Q: What does r²SCAN ΔSCF on r²SCAN+rVV10 geometries give for a Br atom (bonded to Ti; accepting 2 H bonds from N; one of 4 alike) of intact adsorbed TiBr4 on β-Si₃N₄(0001) (6.0 NH₂/nm², 6.0 NH/nm²) (θ = 0.67 nm⁻²) (remark: not checked against measurements)?
A: The Br 3d5/2 CLS in the initial-state approximation, relative to Br bonded to Ti in isolated TiBr₄ molecules is -2.05 eV.